* orthorhombic Mo2O3 (No. 60): r2SCAN meta-GGA density 7.69 g/cm³, energy above competing phases 115 meV/atom, cohesive energy 5.74 eV/atom